formula & system & theory & monoclinic angle [degrees] & volume per cation site [Å³] \\
\hline
monoclinic (P21/c) ZrO2 with V on 3.12% of cation sites and N on 1.56% of anion sites & no applied stress, one SQS realization with cell contents Zr31VO63N & r2SCAN+rVV10 & 99.2 & 34.91 \\